Calculated properties

Task: estimate the r2SCAN meta-GGA result for a (130) slab of lead tin oxide PbSn2O6 [No. 60].
Answer: surface energy 1.28 J/m2

Task: estimate the r²SCAN+rVV10 result for PbS8SrTi2Tl4(110) [No. 3] (same orientation, cut at a different position).
Answer: surface energy 0.34 J/m2

Q: What does r2SCAN meta-GGA give for intermetallic MnFe2CoAl4(001) [No. 123]?
A: The surface energy is 2.11 J/m2.

Task: estimate the r2SCAN meta-GGA result for Be10N2O7(11-23) [No. 160] (remark: may be polar).
Answer: surface energy 1.89 J/m2

Task: estimate the r2SCAN meta-GGA result for ordered Mg0.75Zn0.25O(210) [No. 221].
Answer: surface energy 1.68 J/m2

Q: What does r2SCAN meta-GGA give for intermetallic Ta2VRe2(112) [No. 139]?
A: The surface energy is 3.41 J/m2.

Q: What does r2SCAN meta-GGA give for ordered Ga0.75Al0.25N(100) [No. 31]?
A: The surface energy is 2.10 J/m2.

Task: estimate the r²SCAN+rVV10 result for the (11-26) surface of AgGe2SbTe4 [R3m] (remark: perhaps lowered by a distortion).
Answer: surface energy 0.45 J/m2

Task: estimate the r2SCAN meta-GGA result for a (11-1) slab of calcium molybdenum rhenium oxide Ca2MoRe2O12 [No. 15].
Answer: surface energy 0.30 J/m2

Q: What does r2SCAN meta-GGA give for a (102) slab of lithium cobalt nickel silicide LiCo3Ni4Si14 [No. 12] (treated as non-magnetic)?
A: The surface energy is 1.42 J/m2.

Task: estimate the r2SCAN meta-GGA result for the (112) surface of Ti2WB4 [Imm2].
Answer: surface energy 3.22 J/m2

Q: What does r²SCAN+rVV10 give for a (110) slab of potassium indium selenide K5InSe4 [No. 31]?
A: The surface energy is 0.29 J/m2.

Q: What does r2SCAN meta-GGA give for Ba6BiGePt(11-20) [No. 174]?
A: The surface energy is 0.41 J/m2.

Q: What does r²SCAN+rVV10 give for the (001) surface of Cs2TlSb7 [P-1] (remark: perhaps lowered by a distortion)?
A: The surface energy is 0.14 J/m2.

Task: estimate the r2SCAN meta-GGA result for Cu2S2Se2SnZn(001) [No. 42].
Answer: surface energy 0.37 J/m2

Task: estimate the DFT (PBEsol) result for intermetallic BaMgBe4(10-12) [No. 191].
Answer: surface energy 1.01 J/m2